Calculated properties

α-cristobalite SiO2(101) with 4.9 single silanols per nm², band of the O-H stretch of weakly hydrogen-bonded OH bonded to Si (the lower in wavenumber of 2 such; 2 modes per cell) at the reacting site before the step O-H* + MoCl5 → O-MoCl4* + HCl, 1.6 nm² cell by rev-vdW-DF2 (remark: such values missed their lab check in r2SCAN+rVV10) → harmonic wavenumber (intensity-weighted mean) 3539 cm-1